First-principles data

| Formula | Symmetry | Case | Theory | Energy relative to the unstrained structure [meV atom⁻¹] | Mean in-plane stress (negative in compression) [GPa] |
|---|---|---|---|---|---|
| Mg6S5Se | P3m1, no. 156 | (10-10) in-plane biaxial strain of -2% | SevenNet-0 (machine-learned potential) | 4.935 | -1.653 |